BaAg2ZnSn in Imm2 by WC (remark: doubtful: it includes the strain energy of another functional's geometry) → formation enthalpy -0.30 eV atom⁻¹
Cs$_2$GeBr$_4$ in No. 139 by r2SCAN → bulk elastic modulus 17 GPa